Simulation summary

- KNa$_{11}$Al$_{4}$F$_{24}$ (P1, #1): r2SCAN meta-GGA volumetric mass density 3.01 g/cm3, energy relative to the most stable decomposition products 10 meV per atom, atomization energy per atom 4.61 eV/atom
- LiBeAs (P4/nmm, #129): r2SCAN meta-GGA volumetric mass density 3.49 g/cm3, energy relative to the most stable decomposition products -113 meV per atom, atomization energy per atom 3.33 eV/atom [observed: density 3.41 g/cm³ (ZrSiS type, single crystal)]
- kesterite Ag$_{2}$ZnGeSe$_{4}$: r2SCAN meta-GGA volumetric mass density 5.60 g/cm3, energy relative to the most stable decomposition products -2 meV per atom, atomization energy per atom 3.05 eV/atom
- Ho$_{4}$In$_{2}$O$_{9}$ (Cmc2$_{1}$, #36): HSE06 hybrid DFT volumetric mass density 8.14 g/cm3, energy relative to the most stable decomposition products 37 meV per atom
- PbBi$_{3}$ (Im$\bar{3}$m, #229): r2SCAN+rVV10 volumetric mass density 10.33 g/cm3, energy relative to the most stable decomposition products 56 meV per atom, atomization energy per atom 2.63 eV/atom, DOS at E$_{F}$ 0.48 per eV per atom
- Li₂SrSiTe₄ (#121): r2SCAN+rVV10 volumetric mass density 4.48 g/cm3, energy relative to the most stable decomposition products -3 meV per atom, atomization energy per atom 3.50 eV/atom
- WRe8C (P3m1): r2SCAN meta-GGA volumetric mass density 20.13 g/cm3, atomization energy per atom 7.58 eV/atom, DOS at E$_{F}$ 0.615 per eV per atom
- CoAlO$_{3}$ (R$\bar{3}$, #148): r2SCAN+U+rVV10 volumetric mass density 5.24 g/cm3, energy relative to the most stable decomposition products 43 meV per atom